Calculated properties

Compound & Space group & Method & Remark & Energy of mixing from MgGe2O5 and MgHf2O5 in the Cmcm structure [meV/atom] \\
\hline
Mg$_2$Hf$_3$GeO$_{10}$ & No. 8 & HSE & doubtful: it includes the strain energy of another functional's geometry & 27.85 \\